{"compound": "Ca7Mg(O2)8", "space_group": "P1, triclinic", "system": "(01-1) surface", "method": "GGA-PBEsol", "surface energy γ [J m⁻²]": 0.63}
{"compound": "kesterite Ag2ZnSiS4", "measured": "Ag2ZnSiS4 (monoclinic, Pc): band gap = 3.28 eV (direct), density = 4.366 g/cm³ (calculated from X-ray cell)", "method": "HSE06+D3", "calculated direct gap E_g^dir [eV]": 3.10, "calculated E_g^SOC [eV]": 2.93, "calculated density [g/cm³]": 4.51, "signed distance to the hull of all other phases (positive above) [meV atom⁻¹]": -21}
{"compound": "Sc4Te5S", "space_group": "C2/m", "method": "r2SCAN+rVV10", "modulus of rigidity [GPa]": 26, "Young's modulus E [GPa]": 65}
{"compound": "Ba7Al16SnO32", "space_group": "P3, trigonal", "method": "r2SCAN0", "calculated energy gap [eV]": 6.20}
{"compound": "Ti3Ni4Ga2", "space_group": "R-3m, rhombohedral", "system": "(11-20) surface, slab: large", "method": "r²SCAN", "adsorption energy E_ads of F at the r2SCAN level [eV]": -2.01}
{"compound": "InGaBi2", "space_group": "I-42d, tetragonal", "system": "(102) surface", "method": "r²SCAN", "surface energy γ [J m⁻²]": 0.36}
{"compound": "Be3N2", "space_group": "P6_3/mmc, hexagonal", "measured": "density = 2.71 g/cm³ (β, hexagonal, theoretical density)", "method": "r2SCAN+rVV10", "calculated density [g/cm³]": 2.71, "signed distance to the hull of all other phases (positive above) [meV atom⁻¹]": 31, "E_coh per atom [eV/atom]": 5.48}
{"compound": "Sc(SH)S", "space_group": "Cmc2_1, orthorhombic", "method": "vdW-DF3-opt2", "cell volume per atom [Å^3/atom]": 19.3}
{"compound": "BeCdSi2P4", "space_group": "I-4, tetragonal", "method": "r2SCAN+rVV10", "bulk modulus K [GPa]": 92}
{"compound": "SrAu5Zn", "space_group": "I-4m2, tetragonal", "method": "r²SCAN", "calculated density [g/cm³]": 13.74, "signed distance to the hull of all other phases (positive above) [meV atom⁻¹]": 16, "E_coh per atom [eV/atom]": 3.36, "N(E_F) [per eV per atom]": 0.32}
{"compound": "LiLa4NiO8", "space_group": "Cmmm", "method": "r²SCAN", "modulus of rigidity [GPa]": 82, "Young's modulus E [GPa]": 208}
{"compound": "CrHf3S8", "space_group": "R-3m, rhombohedral", "method": "r2SCAN+rVV10", "sliding barrier ΔE_slide [meV/Å^2]": 2.66, "energy barrier for interlayer sliding at the more resistant gap if two exist [meV/Å^2]": 2.66}
{"compound": "Sc4AsTe3", "space_group": "P6_3/mmc, hexagonal", "system": "(10-12) surface", "method": "r2SCAN+rVV10", "workfunction [eV]": 3.28}
{"compound": "LiNb2O5", "space_group": "Cmcm, orthorhombic", "system": "(100) surface", "method": "r²SCAN", "surface energy γ [J m⁻²]": 0.88}
{"compound": "RaAlF5", "space_group": "P2_12_12_1, orthorhombic", "method": "r²SCAN", "magnetic moment per atom [Bohr magnetons per atom]": 0.00}
{"compound": "Na2NiVF7", "space_group": "Imma, orthorhombic", "method": "HSE", "largest site-resolved magnetic moment [μ_B]": 1.75, "net magnetization [T]": 0.00, "energy of the lowest non-ferromagnetic order relative to the ferromagnetic state [meV per magnetic atom]": -10}